Calculated properties

Cs6Ti2O7 (space group P21/c) by HSE06 => calculated direct band gap 4.85 eV, calculated band gap with SOC 4.85 eV
tetragonal YOF (space group No. 129), temperature: 300 by Boltzmann equation in r2SCAN => mean phonon thermal conductivity at 300 K calculated with the r2SCAN functional 5.6 W m⁻¹ K⁻¹, lattice contribution to the thermal conductivity along the least conducting axis at 300 K, calculated by solving the BTE with the r²SCAN functional 3.58 W m⁻¹ K⁻¹, highest-to-lowest directional ratio of lattice thermal conductivity κ_l at 300 K obtained by solving the BTE with r2SCAN force constants 1.85, ⟨Γ/ω⟩ (phonon BTE, r2SCAN, 300 K) 5.10 %, relative coherence contribution to the lattice thermal conductivity at 300 K (BTE, r2SCAN) 9.00 %